formula, symmetry, functional, net spin moment [Bohr magnetons per atom]
Bi12SiO20, I23, DFT-HSE06, 0.00
AgGaSi2AsP3, "P1, triclinic", DFT-r2SCAN, 0.00
calcium peroxide, "I4/mmm, tetragonal", DFT-r2SCAN, 0.00
cobalt scandium oxide (Co3ScO6), "C2/m, monoclinic", DFT-r2SCAN, 0.00
lanthanum vanadium antimonide (LaVSb3), "Pbcm, orthorhombic", r2SCAN+rVV10, 0.00
CaZr2Ge2O6(BO3)2, "R-3, rhombohedral", DFT-r2SCAN, 0.00
ThFe2Si2, I4/mmm, DFT-PBEsol, 0.00
B22P3S4, "P-3m1, trigonal", DFT-r2SCAN, 0.00